Computed values

H2SO4 + Mo(O)2(OH)(OMo(O)2(OH)) → S(O)2(OH)(OMo(O)2(OH)) + Mo(O)2(OH)2 (in aqueous solution), in pure water, 1 M undissociated molecules, continuum solvation only by DLPNO-CCSD(T)/CBS//B3LYP-D4 plus ωB97M-V/SMD solvation (remark: checked against only a few measurements) -> Gibbs energy of reaction at 25 °C 22.5 kJ/mol
process HF + SiHF2(SiH3) → SiHF3 + SiH4 in the aqueous phase, in pure water, 1 M undissociated molecules, continuum solvation only by r2SCAN-D4/SMD//B3LYP-D4 (remark: checked against only a few measurements; the continuum hydrates HF too weakly) -> Gibbs energy of reaction at 25 °C -154.7 kJ/mol
process H2O + Al(OH)2(SbH2)(H2O) → Al(OH)3(H2O) + SbH3 in the aqueous phase, in pure water, 1 M undissociated molecules, continuum solvation only by r2SCAN-D4/SMD//B3LYP-D4 (remark: checked against only a few measurements) -> Gibbs energy of reaction at 25 °C -87.2 kJ/mol
process H2O + Si(OH)(OSiH3)3 → SiH3(OH) + Si(OH)2(OSiH3)2 in the aqueous phase, in pure water, 1 M undissociated molecules, continuum solvation only by LC-ωPBE-D3(BJ)/SMD//B3LYP-D4 (remark: checked against only a few measurements) -> Gibbs energy of reaction at 25 °C 7.3 kJ/mol
aqueous reaction HF + H14F2Si10 (SMILES F[Si]1(F)[SiH]2[SiH2][SiH]3[SiH2][SiH]([SiH2]2)[SiH2][SiH]1[SiH2]3) → H15F3Si10 (SMILES F[Si](F)(F)[SiH]1[SiH2][SiH]2[SiH2][SiH2][SiH2][SiH]([SiH2]2)[SiH2]1), in pure water, 1 M undissociated molecules, continuum solvation only by PBE0-D3(BJ)/SMD//B3LYP-D4 (remark: checked against only a few measurements; the continuum hydrates HF too weakly) -> Gibbs energy of reaction at 25 °C -89.3 kJ/mol
the aqueous reaction CH3C(O)OOH + GeHF3 → CH3COOH + GeF3(OH), undissociated molecules at 1 mol/L in pure water, no explicit solvent by PBE0-D3(BJ)/SMD//B3LYP-D4 (remark: checked against only a few measurements) -> Gibbs energy of reaction at 25 °C -347.3 kJ/mol
process H2O + SiH2(OH)(OSiH3) → SiH2(OH)2 + SiH3(OH) in the aqueous phase, in pure water, 1 M undissociated molecules, continuum solvation only by ωB97M-V/SMD//B3LYP-D4 (remark: checked against only a few measurements) -> Gibbs energy of reaction at 25 °C 5.0 kJ/mol, electronic energy of reaction 17.2 kJ/mol
the aqueous reaction SiF4 + H3PO4 → HF + SiF3(OP(O)(OH)2), undissociated molecules at 1 mol/L in pure water, no explicit solvent by r2SCAN-D4/SMD//B3LYP-D4 (remark: checked against only a few measurements; the continuum hydrates HF too weakly) -> Gibbs energy of reaction at 25 °C 39.6 kJ/mol
process Si(CH3)3(NHSiH3) + HF → SiF(CH3)3 + SiH3(NH2) in the aqueous phase, in pure water, 1 M undissociated molecules, continuum solvation only by ωB97M-V/C-PCM//B3LYP-D4 (remark: checked against only a few measurements) -> Gibbs energy of reaction at 25 °C -85.0 kJ/mol
the aqueous reaction Si(NH2)2(NHSiH3)2 + H3PO4 → SiH3(NH2) + Si(NH2)2(NHSiH3)(OP(O)(OH)2), undissociated molecules at 1 mol/L in pure water, no explicit solvent by DLPNO-CCSD(T)/CBS//B3LYP-D4 plus ωB97M-V/SMD solvation (remark: checked against only a few measurements) -> Gibbs energy of reaction at 25 °C -65.5 kJ/mol
the aqueous reaction H3PO4 + Ge(OH)3(SGeH3) → P(O)(OH)2(OGe(OH)3) + SH(GeH3), undissociated molecules at 1 mol/L in pure water, no explicit solvent by LC-ωPBE-D3(BJ)/SMD//B3LYP-D4 (remark: checked against only a few measurements) -> Gibbs energy of reaction at 25 °C 9.2 kJ/mol
process H2O + SiH(SiH3)(OSiH3)2 → SiH(OH)(OSiH3)2 + SiH4 in the aqueous phase, in pure water, 1 M undissociated molecules, continuum solvation only by r2SCAN-D4/SMD//B3LYP-D4 (remark: checked against only a few measurements) -> Gibbs energy of reaction at 25 °C -126.8 kJ/mol